DFT results

* double perovskite Sr2GdRuO6: r²SCAN atomic volume 13.9 Å³/atom
* ZrNi4In (F-43m), (100) surface: RPBE (remark: on (100), N next to Zr, H to Ni and Zr) activation barrier Ea for NH3(ads) dissociation calculated with the RPBE functional 0.79 eV, ETS for NH3 dissociation in RPBE -0.104 eV
* Ba24W7MoO48 (Fm-3m): HSE magnetic moment per atom 0.00 Bohr magnetons per atom
* TlAlTe2 (I4/mcm), temperature: 300, doping: 20: scattering in proportion to the density of states in r2SCAN with spin-orbit coupling Seebeck coefficient α with DOS-proportional scattering at an n-type carrier density of 10²⁰ cm⁻³ and 300 K -39 μV K⁻¹, Seebeck coefficient α at 300 K for 10²⁰ cm⁻³ hole doping with relaxation time τ ∝ 1/DOS 89 μV K⁻¹
* Mg2Al2Po5 (C2): HSE theoretical minimum vertical gap between the valence and conduction bands 1.54 eV, theoretical Eg (with SOC) 0.78 eV
* PaAs (Fm-3m): r2SCAN+rVV10 magnetic moment per atom 0.00 Bohr magnetons per atom
* Ba2Ga2Ti4O13 (C2/m): r2SCAN+U theoretical VBM–CBM gap 3.36 eV
* LaScS3 (Pnma): HSE magnetic moment per atom 0.00 Bohr magnetons per atom